Calculated properties

CoPt3 (Pm-3m) by B3LYP → ΔH_f -0.3 eV per atom
Na2Ti3O7 (P21/m) by rVV10 → ΔH_f -3.0 eV per atom [lab value: formation enthalpy -3479.8 kJ/mol, or -3.0055 eV/atom (monoclinic, 298.15 K)]
LaAu (Pnma) by HSE06+D3 → ΔH_f -0.8 eV per atom
NaCl-type potassium hydride by r²SCAN → ΔH_f -0.3 eV per atom [lab value: formation enthalpy -57.9 kJ/mol (NaCl type, 298 K)]
YbAgGe (P-62m) by GGA-PBEsol → ΔH_f -0.6 eV per atom
ilmenite-type sodium bismuthate, on the r2SCAN structure by r2SCANh → computed minimum vertical gap between the valence and conduction bands 2.58 eV
Sr2CdGe2OS6 (P-42_1m) by r2SCAN+D3 → unit cell dimension a 9.606 Å, lattice parameter c 6.201 Å [lab value: a = 9.592 Å (tetragonal)]
ilmenite-type nickel titanate by HSE06+D3 (remark: D3 may have made this false) → computed minimum vertical gap between the valence and conduction bands 4.38 eV
tetragonal bismuth oxychloride by r²SCAN → ΔH_f -1.4 eV per atom [lab value: formation enthalpy -87.3 kcal/mol (298 K)]
brownmillerite Sr2Co2O5 (Ima2) by PBE0 → computed band gap 3.5 eV
Tl2BiP2S7 (C2/c) by GGA-PBE → unit cell dimension a 23.720 Å, lattice parameter b 6.812 Å, lattice parameter c 19.372 Å, unit-cell angle β 119.76 °
Sc3CrO6 (R-3) by PBE+U (remark: the highest of several in any direction) → ω_LO(Γ) 701 cm^-1